At the r2SCAN+U level, a (010) slab of V$_2$MnO$_5$ (space group Cmcm) shows an IP of 6.18 eV. At the r2SCAN+rVV10 level, a (0001) slab of trigonal In$_2$S$_3$ shows an IP of 7.13 eV.